1. bixbyite indium(III) oxide, missing In atom, charge +2, spin 3/2, on the In site with 6 O at a mean 2.19 Å, about C2 symmetry, nucleus: In with 6 O at 2.13 to 2.23 Å, 2.18 Å from the atom with the most spin, mean of 2 alike: DD-PBE0 on HSE06 geometries (remark: a lower, rearranged state exists; the state is in doubt; the ground state is unsure) quadrupolar coupling constant C_Q of ¹¹⁵In 157 MHz, site spin magnetisation (Voronoi-cell integration) -0.005 electrons